{"formula": "GaAlAs₂:Si (P-4m2, [Si] = 6.8×10²⁰ cm⁻³, 6.25% of Al sites)", "case": "ordered alloy, periodic neutral dopants on -42m-symmetry sites, pristine r2SCAN cell", "xc": "r2SCAN", "remark": "not checked against measurements", "mean nearest-neighbor distance of Si [Å]": 2.396, "displacement of Si from the lattice site [Å]": 0.00, "mean nearest-neighbor distance of the replaced atom in the undoped host [Å]": 2.454}